Relaxed structures from a DFT study of an O vacancy near the interface of monoclinic ZrO2(001) on amorphous SiO2

They can include metastable forms and reference structures, such as a clean host or a free molecule. Learned potentials proposed many of the starting structures, and made any amorphous part.

A periodic cell (O177Si39Zr50), relaxed in HSE06:
266
Lattice="11.5549 0 0 0.1303 11.6515 0 0 0 26.6745" pbc="T T T"
O 0.553 4.127 0.102
O 2.903 8.721 0.119
O 8.03 8.913 0.134
O 3.498 11.431 0.108
O 10.614 1.851 0.155
O 1.192 6.817 0.243
O 6.248 4.195 0.361
O 0.61 9.389 0.546
O 2.812 2.308 0.552
O 9.737 5.363 0.572
O 7.529 0.29 0.656
Zr 5.773 11.506 0.687
O 5.491 7.099 0.815
Zr 3.57 6.845 1.017
Zr 10.098 9.088 1.015
Zr 0.814 2.254 1.283
Zr 7.844 4.529 1.297
Zr 9.21 0.802 1.448
Zr 4.793 3.233 1.432
Zr 0.152 5.647 1.629
Zr 2.453 10.196 1.578
Zr 6.881 8.066 1.708
O 1.217 0.322 1.822
O 3.69 4.944 1.808
O 8.4 2.72 1.862
O 5.936 9.833 1.923
O 10.754 7.433 2.07
O 5.52 1.486 2.398
O 10.211 10.794 2.444
O 7.811 6.235 2.51
O 0.917 3.82 2.591
O 3.343 8.465 2.588
O 10.929 1.76 2.792
O 1.742 6.314 2.839
O 8.71 8.74 2.759
O 3.911 11.07 2.812
O 6.375 4.056 2.88
O 8.203 0.571 3.322
O 3.577 2.889 3.272
O 10.435 5.19 3.288
O 1.296 9.841 3.334
O 5.93 7.663 3.531
Zr 0.236 0.009 3.716
Zr 7.215 2.324 3.741
Zr 2.66 4.664 3.748
Zr 9.595 7.055 3.77
Zr 4.884 9.451 3.779
Zr 4.012 1.079 4.058
Zr 1.785 8.021 4.148
Zr 8.748 10.402 4.134
Zr 10.954 3.395 4.198
Zr 6.379 5.761 4.212
O 1.964 0.823 4.441
O 4.377 5.441 4.524
O 6.728 10.108 4.507
O 8.942 3.066 4.558
O 11.358 7.688 4.625
O 5.901 1.348 5.071
O 1.308 3.669 5.149
O 10.628 10.659 5.084
O 8.278 5.998 5.164
O 3.597 8.375 5.197
O 11.26 1.483 5.39
O 6.68 3.813 5.439
O 9.067 8.447 5.425
O 4.437 10.814 5.385
O 2.109 6.101 5.451
O 3.623 2.068 5.95
O 10.582 4.437 6
O 8.348 11.418 5.957
O 6 6.679 6.089
Zr 1.612 1.752 6.332
Zr 6.337 11.047 6.342
Zr 8.554 4.092 6.401
Zr 3.961 6.4 6.426
Zr 10.981 8.69 6.405
Zr 9.976 0.428 6.742
Zr 5.362 2.775 6.751
Zr 0.784 5.103 6.824
Zr 7.773 7.412 6.832
Zr 3.094 9.717 6.754
O 2.124 11.505 7.04
O 9.061 2.268 7.193
O 4.415 4.578 7.189
O 6.799 9.205 7.154
O 11.431 6.918 7.281
O 6.245 1.071 7.693
O 10.951 10.384 7.667
O 1.652 3.389 7.756
O 8.63 5.712 7.816
O 4.009 8.041 7.796
O 0.121 1.288 8.004
O 7.09 3.651 8.043
O 4.848 10.601 7.975
O 2.481 5.949 8.079
O 9.44 8.246 8.111
O 1.913 9.321 8.435
O 8.876 0.086 8.555
O 4.303 2.453 8.578
O 11.229 4.743 8.663
O 6.705 7.091 8.725
Zr 1.086 11.195 8.913
Zr 7.976 1.894 8.954
Zr 3.347 4.239 9.023
Zr 5.714 8.884 8.982
Zr 10.312 6.567 9.131
Zr 4.735 0.603 9.313
Zr 0.15 2.923 9.418
Zr 9.436 9.925 9.389
Zr 7.152 5.257 9.476
Zr 2.494 7.617 9.469
O 2.721 0.228 9.684
O 7.452 9.597 9.788
O 9.713 2.44 9.94
O 5.139 4.929 9.914
O 0.53 7.149 9.97
O 11.316 10.223 10.227
O 6.622 0.856 10.292
O 2.018 3.203 10.348
O 9.009 5.419 10.449
O 4.427 7.804 10.415
O 0.472 0.986 10.602
O 7.398 3.314 10.578
O 5.19 10.302 10.559
O 2.854 5.634 10.669
O 9.778 7.956 10.805
O 4.339 1.624 11.102
O 2.114 8.937 11.089
O 9.027 11.042 11.186
O 11.329 3.905 11.301
Zr 2.33 1.208 11.57
Zr 9.278 3.656 11.645
O 6.742 6.189 11.583
Zr 4.74 5.973 11.668
Zr 7.115 10.537 11.664
Zr 6.163 2.219 11.827
Zr 0.103 8.322 11.755
Zr 3.86 9.543 11.917
Zr 10.824 11.633 11.882
Zr 1.562 4.627 12.068
O 7.593 8.836 12.442
O 3.028 11.224 12.365
O 5.023 3.871 12.537
Zr 8.47 7.098 12.465
O 1.471 6.958 12.6
O 11.081 9.919 12.731
O 7.234 0.69 12.928
O 9.681 1.647 12.883
O 2.558 2.91 12.898
O 4.004 7.793 13.035
O 7.662 3.091 13.085
O 5.482 10.612 13.127
O 0.673 0.622 13.219
O 9.431 4.973 13.15
O 3.299 5.461 13.303
O 10.561 7.118 13.251
O 4.785 1.604 13.646
Si 4.019 3.111 13.585
Si 2.723 6.951 13.617
Si 8.277 1.718 13.699
O 0.477 4.845 13.677
Si 10.67 5.626 13.988
Si 5.04 0.058 14.273
O 1.581 9.879 14.307
O 8.153 7.001 14.451
Si 0.809 11.339 14.526
O 3.938 3.569 15.088
O 2.3 7.463 15.097
O 10.862 11.063 15.119
O 3.916 11.165 15.091
O 8.188 1.694 15.323
O 6.13 0.251 15.436
O 10.51 5.4 15.588
Si 1.629 8.858 15.581
O 9.072 9.147 15.675
O 1.488 0.351 15.784
Si 8.328 7.705 15.877
O 0.097 8.723 16.06
Si 10.457 9.834 16.106
Si 6.883 1.386 16.287
Si 2.913 11.19 16.337
O 5.985 2.733 16.513
Si 4.594 3.587 16.55
O 6.88 7.906 16.542
O 2.511 9.649 16.697
O 4.749 5.152 16.9
Si 10.37 5.858 17.129
O 9.143 6.901 17.053
O 3.488 2.936 17.52
O 3.41 0.289 17.607
O 0.187 6.566 17.612
O 10.342 10.411 17.593
O 7.211 0.754 17.737
O 4.646 7.73 17.72
Si 6.145 8.36 17.887
Si 4.226 6.189 18.035
O 6.36 9.952 17.986
O 10.131 4.694 18.274
O 2.646 6.085 18.273
Si 3.07 1.662 18.402
O 1.502 1.666 18.751
Si 7.074 11.17 18.779
Si 1.192 6.433 18.862
Si 10.133 10.709 19.152
O 6.692 7.745 19.296
O 5.01 5.716 19.362
O 8.529 10.807 19.419
O 10.787 0.417 19.517
O 3.996 1.723 19.706
O 1.252 7.808 19.69
Si 10.802 4.408 19.756
O 0.624 5.262 19.822
Si 0.384 1.473 19.91
O 6.008 11.512 19.944
O 10.814 9.528 20.034
O 11.166 2.872 20.054
Si 6.18 6.48 20.158
O 7.417 5.491 20.403
O 1.822 10.203 20.518
Si 0.703 9.019 20.576
Si 4.834 0.806 20.728
O 9.83 4.844 20.977
O 1.18 0.985 21.258
O 5.806 1.772 21.569
Si 8.37 5.021 21.617
O 5.514 6.876 21.591
Si 2.214 11.324 21.636
O 3.816 11.65 21.581
O 5.266 4.262 22.101
O 0.551 8.581 22.134
O 7.772 3.605 22.203
Si 6.262 3.034 22.442
Si 5.092 5.764 22.689
O 8.361 6.196 22.758
O 1.756 10.693 23.08
O 3.602 5.884 23.238
Si 0.777 9.43 23.491
O 6.077 2.496 23.967
O 6.077 5.918 23.962
O 10.91 9.932 24.049
Si 7.492 6.658 24.065
O 7.248 8.232 24.324
O 10.236 0.716 24.448
O 11.355 3.01 24.527
O 1.743 4.708 24.468
O 8.405 10.487 24.578
O 3.558 1.468 24.684
Si 3.252 5.207 24.676
O 1.356 8.499 24.68
O 10.828 5.536 24.864
Si 9.925 10.868 24.899
Si 4.839 2.459 24.987
O 4.188 3.928 25.041
Si 0.359 4.389 25.169
Si 11.211 1.631 25.311
O 8.259 6.08 25.374
Si 7.395 9.482 25.366
O 1.157 1.085 25.759
O 3.472 6.243 25.84
O 6.065 10.281 25.788
Si 9.793 6.259 25.869
Si 2.791 1.112 26.071
O 10.238 7.769 26.112
Si 1.403 8.298 26.281
O 5.271 1.864 26.448
O 10.068 10.849 26.517

A periodic cell (O177Si39Zr50, charge -1, net moment 1 μB), relaxed in HSE06:
266
Lattice="11.5549 0 0 0.1303 11.6515 0 0 0 26.6745" pbc="T T T"
O 0.557 4.13 0.105
O 2.893 8.707 0.126
O 8.03 8.912 0.145
O 3.5 11.429 0.09
O 10.616 1.853 0.154
O 1.17 6.815 0.217
O 6.264 4.196 0.36
O 2.81 2.311 0.541
O 0.596 9.398 0.505
O 9.745 5.364 0.574
O 7.52 0.291 0.658
Zr 5.762 11.499 0.716
O 5.462 7.104 0.857
Zr 10.1 9.09 1.022
Zr 3.537 6.839 1.06
Zr 0.816 2.258 1.288
Zr 7.854 4.531 1.307
Zr 4.81 3.23 1.439
Zr 9.202 0.802 1.45
Zr 0.17 5.657 1.642
Zr 2.441 10.197 1.574
Zr 6.874 8.059 1.73
O 1.222 0.335 1.806
O 3.709 4.925 1.806
O 8.41 2.721 1.865
O 5.944 9.835 1.936
O 10.757 7.435 2.066
O 5.53 1.477 2.395
O 10.195 10.796 2.434
O 7.824 6.232 2.514
O 0.924 3.821 2.595
O 3.345 8.488 2.603
O 10.933 1.757 2.793
O 1.798 6.328 2.791
O 8.717 8.736 2.77
O 3.905 11.081 2.792
O 6.383 4.05 2.881
O 1.227 9.831 3.24
O 8.201 0.573 3.324
O 3.588 2.88 3.274
O 10.459 5.198 3.3
O 5.951 7.659 3.549
Zr 2.672 4.665 3.746
Zr 0.375 11.641 3.707
Zr 7.218 2.324 3.751
Zr 9.614 7.062 3.783
Zr 4.863 9.449 3.799
Zr 4.013 1.068 4.058
Zr 8.744 10.403 4.14
Zr 10.963 3.386 4.2
Zr 6.38 5.764 4.227
Zr 1.829 8.073 4.198
O 1.962 0.82 4.433
O 4.39 5.417 4.525
O 6.738 10.102 4.521
O 8.948 3.065 4.558
O 11.387 7.706 4.626
O 5.901 1.352 5.07
O 1.311 3.65 5.147
O 10.627 10.662 5.081
O 8.298 5.994 5.166
O 3.745 8.24 5.209
O 11.257 1.483 5.393
O 6.69 3.806 5.442
O 2.102 6.063 5.42
O 9.088 8.44 5.437
O 4.458 10.82 5.381
O 3.622 2.053 5.957
O 10.586 4.428 6.001
O 8.351 11.43 5.959
O 6.023 6.648 6.114
Zr 1.609 1.741 6.329
Zr 6.337 11.045 6.345
Zr 8.56 4.094 6.399
Zr 3.938 6.44 6.422
Zr 11.008 8.683 6.412
Zr 9.979 0.428 6.736
Zr 5.354 2.786 6.748
Zr 3.048 9.686 6.682
Zr 0.792 5.092 6.813
Zr 7.779 7.409 6.832
O 2.093 11.496 7.033
O 9.066 2.272 7.199
O 4.404 4.572 7.191
O 6.818 9.201 7.162
O 11.418 6.897 7.275
O 6.254 1.088 7.694
O 10.941 10.387 7.667
O 1.654 3.383 7.758
O 8.638 5.71 7.822
O 4.026 8.034 7.841
O 0.116 1.288 8.01
O 7.093 3.66 8.044
O 4.883 10.614 7.976
O 2.459 5.951 8.07
O 9.454 8.243 8.123
O 1.873 9.304 8.419
O 8.871 0.088 8.557
O 4.305 2.452 8.585
O 11.228 4.732 8.666
O 6.72 7.096 8.739
Zr 7.973 1.896 8.946
Zr 1.095 11.18 8.899
Zr 3.349 4.242 9.005
Zr 5.708 8.888 8.969
Zr 10.317 6.559 9.126
Zr 4.744 0.597 9.301
Zr 0.153 2.916 9.412
Zr 2.497 7.627 9.446
Zr 9.432 9.928 9.38
Zr 7.154 5.26 9.468
O 2.728 0.221 9.683
O 7.456 9.596 9.798
O 9.714 2.435 9.949
O 5.142 4.936 9.913
O 0.527 7.152 9.967
O 11.31 10.216 10.228
O 6.625 0.852 10.293
O 2.017 3.199 10.349
O 4.427 7.803 10.435
O 9.007 5.418 10.456
O 0.478 0.979 10.602
O 7.396 3.313 10.577
O 5.191 10.3 10.561
O 2.851 5.631 10.66
O 9.775 7.948 10.819
O 4.343 1.618 11.107
O 2.113 8.95 11.076
O 9.027 11.044 11.191
O 11.331 3.908 11.304
Zr 2.337 1.206 11.557
Zr 9.279 3.658 11.638
O 6.742 6.194 11.593
Zr 4.739 5.987 11.652
Zr 0.102 8.329 11.741
Zr 7.117 10.532 11.659
Zr 6.164 2.22 11.819
Zr 3.853 9.545 11.91
Zr 10.825 11.634 11.872
Zr 1.566 4.626 12.052
O 3.028 11.229 12.377
O 5.024 3.868 12.534
Zr 8.474 7.099 12.455
O 7.602 8.837 12.455
O 1.47 6.972 12.591
O 11.091 9.926 12.735
O 7.23 0.69 12.932
O 9.681 1.643 12.888
O 2.557 2.91 12.896
O 7.663 3.093 13.085
O 3.996 7.815 13.053
O 5.482 10.608 13.129
O 0.667 0.626 13.223
O 9.44 4.972 13.153
O 3.3 5.472 13.292
O 10.563 7.125 13.259
Si 4.019 3.111 13.577
Si 2.718 6.957 13.61
O 4.779 1.603 13.655
Si 8.275 1.719 13.694
O 0.492 4.856 13.677
Si 10.68 5.629 13.981
Si 5.035 0.055 14.269
O 1.576 9.876 14.312
O 8.151 6.995 14.454
Si 0.8 11.335 14.519
O 3.94 3.581 15.079
O 2.285 7.453 15.098
O 10.855 11.061 15.123
O 3.916 11.16 15.096
O 8.182 1.696 15.322
O 6.122 0.247 15.44
O 10.517 5.398 15.586
Si 1.62 8.851 15.579
O 9.064 9.146 15.685
O 1.479 0.342 15.784
Si 8.325 7.699 15.874
O 11.645 8.722 16.067
Si 10.45 9.832 16.106
Si 6.878 1.385 16.28
Si 2.904 11.182 16.332
O 5.978 2.731 16.516
Si 4.588 3.585 16.541
O 6.88 7.899 16.552
O 2.505 9.64 16.698
O 4.744 5.147 16.91
Si 10.37 5.857 17.123
O 9.142 6.898 17.053
O 3.475 2.929 17.503
O 3.395 0.28 17.609
O 0.184 6.567 17.614
O 10.335 10.415 17.593
O 7.209 0.755 17.733
O 4.642 7.729 17.722
Si 6.141 8.36 17.89
Si 4.221 6.188 18.039
O 6.355 9.953 17.987
O 10.131 4.694 18.272
O 2.642 6.085 18.279
Si 3.059 1.66 18.392
O 1.491 1.672 18.745
Si 7.069 11.174 18.775
Si 1.187 6.438 18.864
Si 10.126 10.714 19.15
O 6.679 7.753 19.306
O 5.001 5.721 19.371
O 8.522 10.811 19.419
O 10.778 0.424 19.516
O 3.986 1.729 19.695
O 1.248 7.814 19.688
Si 10.795 4.413 19.756
O 0.617 5.269 19.827
Si 0.377 1.478 19.907
O 6.002 11.521 19.938
O 10.809 9.534 20.032
O 11.16 2.878 20.056
Si 6.169 6.487 20.169
O 7.41 5.501 20.405
O 1.817 10.211 20.51
Si 0.699 9.027 20.574
Si 4.828 0.818 20.72
O 9.82 4.849 20.973
O 1.176 0.991 21.252
O 3.682 0.007 21.571
O 5.798 1.79 21.554
Si 8.363 5.03 21.62
O 5.504 6.883 21.6
Si 2.21 11.33 21.631
O 5.256 4.273 22.106
O 0.547 8.589 22.129
O 7.762 3.614 22.2
Si 6.252 3.043 22.445
Si 5.087 5.772 22.706
O 8.359 6.207 22.757
O 1.755 10.697 23.072
O 3.601 5.903 23.261
Si 0.776 9.435 23.491
O 6.073 2.491 23.961
O 6.085 5.918 23.965
O 10.911 9.94 24.046
Si 7.497 6.663 24.076
O 7.246 8.233 24.335
O 10.232 0.719 24.446
O 11.354 3.013 24.529
O 1.745 4.704 24.47
O 8.403 10.481 24.578
O 3.558 1.474 24.678
Si 3.251 5.211 24.697
O 1.369 8.498 24.664
O 10.831 5.537 24.862
Si 9.921 10.871 24.902
Si 4.84 2.46 24.991
O 4.199 3.933 25.026
Si 0.361 4.392 25.176
Si 11.21 1.632 25.313
O 8.267 6.073 25.371
Si 7.394 9.485 25.383
O 1.157 1.078 25.739
O 6.063 10.281 25.797
O 3.467 6.231 25.87
Si 9.8 6.261 25.875
Si 2.789 1.113 26.066
O 10.229 7.777 26.102
Si 1.398 8.296 26.269
O 5.274 1.867 26.447
O 10.06 10.855 26.516

A periodic cell (O177Si39Zr50, charge -1, net moment 1 μB), relaxed in HSE06:
266
Lattice="11.5549 0 0 0.1303 11.6515 0 0 0 26.6745" pbc="T T T"
O 0.585 4.096 0.12
O 2.926 8.669 0.117
O 3.531 11.4 0.089
O 10.65 1.813 0.181
O 1.192 6.78 0.223
O 8.068 8.875 0.164
O 6.309 4.157 0.373
O 0.633 9.365 0.513
O 2.849 2.281 0.55
O 9.774 5.334 0.589
O 7.551 0.254 0.681
Zr 5.794 11.465 0.743
O 5.505 7.068 0.856
Zr 3.581 6.801 1.063
Zr 10.14 9.05 1.052
Zr 0.854 2.22 1.302
Zr 7.893 4.486 1.332
Zr 9.234 0.752 1.483
Zr 4.854 3.194 1.452
Zr 2.481 10.168 1.561
Zr 0.194 5.622 1.657
Zr 6.925 8.006 1.74
O 1.266 0.306 1.822
O 3.755 4.884 1.819
O 8.45 2.674 1.888
O 5.998 9.79 1.95
O 10.815 7.409 2.107
O 5.567 1.44 2.404
O 7.857 6.187 2.532
O 10.244 10.748 2.473
O 0.956 3.786 2.607
O 3.39 8.46 2.575
O 10.972 1.715 2.816
O 1.847 6.285 2.779
O 8.76 8.689 2.798
O 3.957 11.048 2.777
O 6.419 4.004 2.893
O 1.275 9.796 3.237
O 3.613 2.831 3.296
O 10.507 5.171 3.333
O 8.242 0.519 3.35
O 5.984 7.617 3.548
Zr 0.401 11.602 3.727
Zr 7.256 2.269 3.761
Zr 2.7 4.618 3.754
Zr 9.672 7.048 3.845
Zr 4.919 9.41 3.785
Zr 4.034 1.02 4.075
Zr 1.862 8.026 4.134
Zr 10.995 3.342 4.219
Zr 6.423 5.728 4.24
Zr 8.805 10.338 4.202
O 1.994 0.74 4.479
O 4.426 5.372 4.528
O 6.779 10.056 4.542
O 8.976 3.021 4.578
O 11.452 7.685 4.668
O 5.919 1.312 5.076
O 10.7 10.628 5.133
O 1.34 3.591 5.162
O 8.336 5.963 5.179
O 3.77 8.169 5.156
O 11.286 1.448 5.422
O 6.716 3.767 5.447
O 2.121 6.011 5.403
O 4.484 10.77 5.362
O 9.133 8.421 5.472
O 3.638 1.968 6.005
O 10.605 4.377 6.02
O 8.38 11.403 5.978
O 6.056 6.628 6.116
Zr 1.618 1.655 6.38
Zr 8.578 4.06 6.41
Zr 3.97 6.404 6.391
Zr 6.359 11.018 6.351
Zr 11.32 8.675 6.502
Zr 3.032 9.624 6.589
Zr 5.374 2.751 6.746
Zr 10.009 0.395 6.788
Zr 0.809 5.034 6.808
Zr 7.845 7.41 6.836
O 2.08 11.371 7.083
O 9.096 2.259 7.246
O 4.408 4.535 7.173
O 6.827 9.181 7.188
O 11.393 6.81 7.296
O 6.262 1.065 7.697
O 10.879 10.368 7.745
O 1.665 3.328 7.755
O 8.633 5.681 7.827
O 3.964 8.051 7.812
O 0.143 1.209 8.037
O 7.085 3.636 8.04
O 2.465 5.918 8.009
O 1.443 8.978 7.963
O 4.887 10.604 7.968
O 9.415 8.177 8.224
O 8.815 0.068 8.569
O 4.357 2.456 8.613
O 11.263 4.678 8.716
O 6.675 7.073 8.746
Zr 7.95 1.873 8.959
Zr 3.341 4.202 8.966
Zr 5.67 8.87 8.95
Zr 1.188 10.895 8.966
Zr 10.306 6.51 9.147
Zr 4.716 0.574 9.296
Zr 0.136 2.808 9.396
Zr 7.132 5.243 9.441
Zr 2.398 7.584 9.361
Zr 9.368 9.912 9.384
O 2.698 0.342 9.612
O 7.395 9.582 9.825
O 5.103 4.93 9.908
O 9.694 2.38 9.999
O 0.483 7.199 10.078
O 2.323 9.447 10.246
O 6.581 0.853 10.312
O 2.016 3.116 10.322
O 11.237 10.11 10.302
O 8.994 5.358 10.412
O 4.307 7.732 10.42
O 5.136 10.268 10.549
O 0.447 0.894 10.619
O 7.368 3.306 10.576
O 2.739 5.596 10.584
O 9.658 7.913 10.883
O 4.312 1.573 11.154
O 8.966 11.07 11.195
O 11.339 3.776 11.361
Zr 2.298 1.176 11.537
Zr 9.266 3.668 11.64
Zr 4.701 6.027 11.612
O 6.713 6.203 11.588
Zr 7.042 10.564 11.66
Zr 6.114 2.257 11.81
Zr 11.45 8.472 11.784
Zr 3.719 9.501 11.804
Zr 10.61 0.08 11.896
Zr 1.596 4.513 11.95
O 2.856 11.141 12.327
O 1.844 7.994 12.449
O 4.919 3.899 12.544
Zr 8.365 7.147 12.474
O 7.539 8.889 12.512
O 10.97 10.048 12.813
O 7.17 0.757 12.934
O 9.618 1.699 12.924
O 2.505 2.895 12.928
O 7.624 3.171 13.089
O 9.51 5.074 13.084
O 3.128 5.708 13.108
O 4.254 7.892 13.084
O 5.39 10.677 13.072
O 0.574 0.724 13.277
O 10.529 7.326 13.321
O 0.597 5.347 13.413
Si 2.81 7.247 13.529
Si 3.973 3.095 13.6
O 4.738 1.629 13.708
Si 8.201 1.785 13.709
Si 10.704 5.797 13.916
Si 4.988 0.059 14.27
O 1.494 10.027 14.38
O 8.118 6.977 14.47
Si 0.721 11.465 14.595
O 2.301 7.593 15.035
O 3.865 3.688 15.059
O 3.853 11.198 15.09
O 10.799 11.145 15.236
O 8.105 1.749 15.332
O 6.092 0.226 15.433
O 10.634 5.409 15.499
Si 1.58 8.945 15.579
O 9.038 9.148 15.683
O 1.45 0.472 15.833
Si 8.323 7.691 15.881
O 11.611 8.743 16.062
Si 10.411 9.848 16.135
Si 6.804 1.393 16.277
Si 2.858 11.254 16.341
O 5.874 2.723 16.484
Si 4.518 3.629 16.528
O 6.901 7.872 16.604
O 2.443 9.721 16.728
O 4.728 5.177 16.917
O 9.182 6.854 16.995
Si 10.428 5.838 17.052
O 3.403 2.983 17.494
O 3.407 0.337 17.6
O 0.218 6.566 17.569
O 10.274 10.347 17.65
O 7.154 0.788 17.735
O 4.641 7.762 17.731
Si 6.143 8.378 17.913
Si 4.221 6.222 18.049
O 6.363 9.97 17.976
O 10.181 4.667 18.194
O 2.646 6.127 18.299
Si 3.04 1.702 18.394
O 1.477 1.669 18.76
Si 7.035 11.203 18.779
Si 1.179 6.459 18.853
Si 10.083 10.721 19.189
O 6.664 7.792 19.344
O 4.998 5.75 19.378
O 10.756 0.431 19.502
O 8.481 10.865 19.45
O 3.976 1.786 19.692
Si 10.796 4.415 19.708
O 1.183 7.838 19.672
O 0.611 5.278 19.8
Si 0.354 1.479 19.911
O 5.944 11.53 19.922
O 11.147 2.884 20.043
O 10.757 9.562 20.106
Si 6.16 6.51 20.188
O 7.396 5.515 20.402
O 1.782 10.218 20.516
Si 0.661 9.036 20.593
Si 4.795 0.845 20.712
O 9.805 4.864 20.906
O 1.132 0.991 21.267
O 3.643 0.036 21.556
O 5.787 1.787 21.553
Si 8.365 5.027 21.596
O 5.503 6.887 21.626
Si 2.179 11.335 21.636
O 5.275 4.269 22.114
O 0.552 8.572 22.142
O 7.776 3.602 22.169
Si 6.268 3.035 22.441
Si 5.103 5.764 22.724
O 8.378 6.187 22.75
O 1.749 10.689 23.079
O 3.617 5.879 23.28
Si 0.788 9.413 23.507
O 6.109 2.474 23.957
O 6.111 5.903 23.977
Si 7.529 6.64 24.08
O 10.926 9.904 24.078
O 7.284 8.209 24.349
O 10.259 0.685 24.474
O 11.366 2.982 24.549
O 1.775 4.65 24.481
O 8.426 10.461 24.61
O 3.595 1.448 24.682
Si 3.276 5.17 24.708
O 1.394 8.471 24.667
O 10.868 5.511 24.877
Si 9.945 10.841 24.936
Si 4.88 2.43 24.997
O 4.239 3.903 25.032
Si 0.388 4.356 25.192
Si 11.237 1.601 25.336
O 8.307 6.044 25.367
Si 7.422 9.454 25.407
O 1.191 1.057 25.751
O 6.089 10.242 25.824
O 3.489 6.189 25.882
Si 9.832 6.229 25.888
Si 2.825 1.089 26.071
O 10.263 7.742 26.13
Si 1.428 8.259 26.273
O 5.313 1.834 26.451
O 10.09 10.82 26.55
